First-principles data

DFT-PBEsol run on cubic Al (Fm-3m), randomly placed S atoms on Al sites, 2.9 per 100 lattice sites (remark: many defects may have changed form on relaxing) finished: closest S···S contact = 2.95 Å, shortest S–Al distance = 2.31 Å, closest Al···Al contact = 2.67 Å